DFT results

Calculations on VMnO4 in #65 with r²SCAN (remark: doubtful) yield a magnetic moment of 0.7 Bohr magnetons per atom.

Calculations on ZrFeMnGe2 in #119 with MVS yield a magnetic moment of 1.1 Bohr magnetons per atom.

With vdW-DF, we obtain for Ti2Si2O7 in #12 (under uniaxial strain of +2.25% in the [010] direction, other dimensions fixed) a magnetic moment of 0.2 Bohr magnetons per atom.

With GGA-PBEsol, we obtain for In3VO6 in #146 ((10-11)-layered antiferromagnetic order) a magnetic moment of 0.0 Bohr magnetons per atom.